Crystal; Space group; Theory; Surface formation energy [J/m2]
GaScTeO6(201) slab; P42nm; DFT-r2SCAN; 1.4
Li5AsO5(010) slab; C2/m; DFT-r2SCAN; 0.4